Simulation summary

compound  space group  case  theory  remark  result
CsRbSe  F4̄3m, no. 216  -  DFT-PBEsol  -  εs 7
lithium niobite (LiNbO₂)  -  -2% axial strain in the [112̄0] direction  DFT (LDA)  -  calculated smallest direct gap 1.505 eV
Co₃Si  Pm3̄m, no. 221  +0.75% biaxial strain parallel to (111)  DFT (r2SCAN)  -  V/N 11 Å³/atom
CoCuAu8  Cmmm  -  hybrid DFT (HSE06)  not the ground state  net spin moment 0.3 μ_B/atom
Mg₄LaZn  P4/mmm, no. 123  -  MACE-MPA-0 (machine-learned potential)  -  bulk modulus 38 GPa
LiZn₂GaS₄  I4̄2m, no. 121  -  hybrid DFT (HSE06)  -  lowest zone-center optical phonon frequency (negative if imaginary) 101.9 cm⁻¹
Ca₄MgTe₅  Immm, no. 71  (001) in-plane biaxial strain of +2%, no out-of-plane cell relaxation  HLE17  -  calculated smallest direct gap 2.427 eV
Ti₂PtRhCu₂Al₂  P4̄m2, no. 115  -  DFT (LDA)  doubtful: the average over energy may be far from the value at the Fermi level itself, and can even change the other way  D(E) averaged from about 0.2 eV below to about 0.2 eV above EF 0.663 states/eV per atom
SrNiAuZn  R3m, no. 160  -  MACE-MPA-0 (machine-learned potential)  -  bulk modulus 50 GPa
Sr₂IrRuFe₂Si₄  C222, no. 21  -  DFT (r2SCAN)  doubtful  largest atomic spin magnetic moment 1.787 μB
YScIn₂N₄  P4mm, no. 99  -  MACE-MPA-0 (machine-learned potential)  -  lowest zone-center optical phonon frequency (negative if imaginary) 92.67 cm⁻¹
Ti₆Mn₃TlSn₂  Cmmm, no. 65  -  vdW-DF3-opt2  -  V/N 16 Å³/atom
Rb₂LaScS₄  P3̄m1, no. 164  -  optB88-vdW  -  formation enthalpy -2.1 eV/atom
SrPt₂Cd₃  P6/mmm, no. 191  -  DFT-PBEsol  -  V/N 21 Å³/atom
In3PSb2  P3m1  -  DFT (r2SCAN)  -  formation enthalpy -0.2 eV/atom
Al6AsP3Sb2  P1  -  PET-MAD-S 1.6+D3(BJ) (machine-learned potential)  without LO-TO splitting  maximum zone-center phonon frequency (no LO-TO splitting) 422 cm⁻¹